Ca6Pd2Ga [Immm] was studied in DFT (r2SCAN), where its net magnetization equals 0.032 T and its spin polarization of the density of states at the Fermi level equals -33 %. Within DFT (r2SCAN), As [Pm-3m, cubic] is found to have a d_NN(As–As) of 2.71 angstrom. Ca2YBiO6 [R-3] was studied in DFT (r2SCAN), where its hole effective mass in the ab plane equals 2.2 mₑ and its hole effective mass along the c axis equals 3.5 mₑ. CaFe2O4-type MgAl2O4 was studied in DFT (r2SCAN), where its elastic modulus c11 equals 360 GPa, its elastic modulus c12 equals 92.7 GPa, its elastic modulus c13 equals 147 GPa, its elastic modulus c22 equals 516 GPa, its elastic modulus c23 equals 72.5 GPa and its elastic modulus c33 equals 453 GPa. Sc6Mg2C [Fm-3m, cubic] was studied in DFT (r2SCAN), where its mean atoms-in-molecules (AIM) basin volume for Sc equals 17.3 Å3, its mean atoms-in-molecules (AIM) basin volume for Mg equals 33.4 Å3 and its mean atoms-in-molecules (AIM) basin volume for C equals 20.3 Å3. TlAg2CaF8 [P2/m, monoclinic] was studied in DFT (r2SCAN), where its magnitude of the spin contribution to the silver magnetic moment in the presence of SOC equals 0.32 μ_B and its net μ_spin (SOC) equals 0.96 μB per formula unit. BiCl3 [P-31m, trigonal] was studied in r2SCAN + spin-orbit coupling, where its spin-orbit-induced spin splitting in the valence band equals 0.00 meV, its valence-band linear Rashba/Dresselhaus spin-splitting coefficient equals 0.00 eV Å, its conduction band spin-splitting energy equals 0.00 meV and its spin-splitting parameter α of the conduction band equals 0.00 eV Å. Within DFT (r2SCAN), KSb(CO3)2 [C2/c, monoclinic] is found to have an effective hole mass parallel to a of 2.0 mₑ, an effective mass of holes in the b direction of 3.1 mₑ and an out-of-plane hole effective mass (⊥ ab) of 26 mₑ. Within DFT (r2SCAN), ZnTa2(P2O7)3 [P2_1/c, monoclinic] is found to have a shear modulus G of 46.8 GPa, a Young's modulus of elasticity of 101 GPa, a Poisson coefficient of 0.08, a calculated density of 3.97 g/cm3, a bulk modulus (K) of 35.4 GPa and a universal elastic anisotropy index of 0.82. The 193Ir Mössbauer spectrum of IrPtAl2 [P4/mmm] was studied in DFT (r2SCAN), where its δ(Ir) relative to metallic Ir equals -0.57 mm/s. Within DFT (r2SCAN), Sr4V2O4(Se2O5)(SeO3)4 [Fdd2, orthorhombic] is found to have a VB1–VB2 splitting of 0.00 eV. Within r2SCAN+rVV10, C9H4BrN3S2 [P2_1/c, monoclinic] is found to have a mean net atomic charge of C from Bader analysis of 0.20 e, a mean net atomic charge of H from Bader analysis of 0.10 e, a mean net atomic charge of N from Bader analysis of -1.32 e, a mean net atomic charge of S from Bader analysis of 0.91 e and a mean net atomic charge of Br from Bader analysis of -0.04 e. Within DFT (r2SCAN), WIr5Al4 [P4/mmm, tetragonal] is found to have a minimum Ir–Al interatomic distance of 2.56 angstrom and a minimum W–Ir interatomic distance of 2.78 angstrom. SmCu2O4 [C2/c] was studied in r2SCAN shifted to the HSE06 gap, where its refractive index at 62° from [001] at a wavelength of 589 nm equals 3.07, its 589 nm refractive index along an indicatrix axis inclined at 18° to a equals 3.53 and its refractive index n_b at 589 nm equals 4.15. Within r2SCAN+U, CaCu3Fe2Sb2O12 [Pn-3] is found to have a mean net atomic charge of Ca from Bader analysis of 1.62 e, a mean net atomic charge of Cu from Bader analysis of 1.22 e, a mean net atomic charge of Fe from Bader analysis of 1.98 e, a mean net atomic charge of Sb from Bader analysis of 3.06 e and a mean net atomic charge of O from Bader analysis of -1.28 e. LaThN2 [R-3m, rhombohedral] was studied in DFT (r2SCAN), where its absolute value of eQV_zz/h at the thorium nucleus equals 1479 MHz, its maximum thorium nuclear quadrupole resonance (NQR) frequency equals 444 MHz, its electric field gradient V_zz at N equals 0.23 ×10²¹ V/m², its η_Q(N) equals 0.00, its absolute value of eQV_zz/h at the nitrogen nucleus equals 0.116 MHz and its maximum nitrogen nuclear quadrupole resonance (NQR) frequency equals 0.087 MHz. C20H17NO2 [P1] was studied in hybrid DFT (HSE06), where its calculated direct band gap equals 3.32 eV and its calculated E_g (with SOC) equals 3.28 eV. LaIr3AuB [P6/mmm, hexagonal] was studied in DFT (r2SCAN), where its σ_abs/V for a small spherical nanoparticle in water at λ = 400–700 nm equals 16 μm²/μm³ and its σ_abs/V for a small spherical nanoparticle in water at λ = 700–1350 nm equals 4.3 μm²/μm³. Cs3AuS2 [R-3c, rhombohedral] was studied in hybrid DFT (HSE06), where its calculated direct band gap equals 3.20 eV, its calculated E_g (with SOC) equals 3.14 eV and its calculated minimum direct band gap with spin-orbit coupling equals 3.14 eV. Mn5Co24 [I-43m, cubic] was studied in DFT (r2SCAN), where its ΔE_f equals -0.06 eV/atom. Within r2SCAN+U, Cr2Ti2O7 [C2/m, monoclinic] is found to have a minimum Ti–O interatomic distance of 1.76 angstrom and a minimum Cr–O interatomic distance of 1.99 angstrom. Within DFT (r2SCAN), La2RhCuAs2O2 [P-4m2, tetragonal] is found to have a shear modulus G of 39.9 GPa, a Young's modulus of elasticity of 105 GPa, a Poisson coefficient of 0.31, a calculated density of 7.13 g/cm3, a bulk modulus (K) of 89.5 GPa and a universal elastic anisotropy index of 0.37. Within DFT (r2SCAN), ScMg2Rh5P2 [P4/mbm, tetragonal] is found to have an interband imaginary permittivity ε″ at 3 eV of 13 and an interband imaginary permittivity ε″ at 5 eV of 8.2. CaFeO2 [P-421m] was studied in r2SCAN+U, where its elastic modulus c11 equals 300 GPa, its elastic modulus c12 equals 79.0 GPa, its elastic modulus c13 equals 72.2 GPa, its elastic modulus c33 equals 106 GPa, its elastic modulus c44 equals 27.9 GPa and its elastic modulus c66 equals 60.2 GPa. BaAuGe3 [I4mm, tetragonal] was studied in DFT (r2SCAN), where its ΔE_f equals -0.47 eV/atom. TaNi2Pt [Cmcm, orthorhombic] was studied in DFT (r2SCAN), where its volume equals 13.2 Å³ per atom. MgPd4Sb [C2/m, monoclinic] was studied in DFT (r2SCAN), where its volume equals 16.1 Å³ per atom. Within r2SCAN+U, CsTl2UBr6 [P2_1/c, monoclinic] is found to have a mean net atomic charge of Cs from Bader analysis of 0.87 e, a mean net atomic charge of Tl from Bader analysis of 0.71 e, a mean net atomic charge of U from Bader analysis of 2.02 e and a mean net atomic charge of Br from Bader analysis of -0.72 e. Within DFT (r2SCAN), Sc3Zn2Al [P4/mmm] is found to have a scandium 3d density of states at the Fermi energy per eV per scandium atom of 1.14, a zinc 3d density of states at the Fermi energy per eV per zinc atom of 0.025 and an aluminum 3p density of states at the Fermi energy per eV per aluminum atom of 0.21. NaReCl6 [C2/m] was studied in r2SCAN+rVV10, where its electron band mass equals 7.60 mₑ. Within r2SCAN+rVV10, C8H14Cl2N10 [P-1] is found to have a minimum H–N interatomic distance of 1.02 angstrom, a minimum C–H interatomic distance of 1.08 angstrom, a minimum C–N interatomic distance of 1.32 angstrom and a minimum H–Cl interatomic distance of 2.28 angstrom. Ba2SrSb2 [P-3m1, trigonal] was studied in r2SCAN+rVV10, where its ∂E_g/∂p equals -75.4 meV/GPa, its calculated volume deformation potential of the band gap a_V equals 2.23 eV and its bulk modulus (K) equals 29.5 GPa.